{"formula": "aluminum arsenide", "sg": "F4̄3m, no. 216", "case": "fully relaxed (110)[11̄0] shear deformation", "xc": "r²SCAN", "bond distance r_Al–As (bond with the largest elongation, shear strain 0%) [Å]": 2.457, "bond distance r_Al–As (bond with the largest elongation, shear strain 1.4%) [Å]": 2.458, "bond distance r_Al–As (bond with the largest elongation, shear strain 3.5%) [Å]": 2.458, "bond distance r_Al–As (bond with the largest elongation, shear strain 7%) [Å]": 2.459, "bond distance r_Al–As (bond with the largest elongation, shear strain 10.5%) [Å]": 2.461, "bond distance r_Al–As (bond with the largest elongation, shear strain 14%) [Å]": 2.464}